Computed values

Formula	System	Theory	Remark	Ti 2p3/2 binding energy (referenced to the Fermi level, calibrated to one measured line) [eV]
clean (001) face of TiSi2 in the C54 structure	surface Ti atom (bonded to 8 Si, and to O of the adsorbate; 0.1 Å above the adsorbate-free surface's top heavy atom) beside reacted W(CO)6 (split into C6O5W (on Si and Ti) and O (on Si and Ti)), at a coverage of 0.64/nm²	RPBE ΔSCF on r2SCAN+rVV10 geometries	its lab check passed, but had no case like this; the thin slab distorts; the surface is metastable, as it has a lower form; its calibration, in a metal, may not carry over; other products may be lower	453.94